HSE06 run on c-boron nitride, As at an interstitial site, defect charge of +3 finished: d_As–N (3 nearest N) = 1.77 angstrom, harmonic arsenic–nitrogen stretch constant for the 3 closest nitrogen atoms = 24.4 eV/Å², As–N distance (4th nearest N atom) = 1.85 angstrom, As–N stretching force constant for the 4th nearest N atom = 12.5 eV/Å², shortest As–B interatomic distance = 1.98 angstrom, k_stretch(As–B) for the nearest B = 13.0 eV/Å²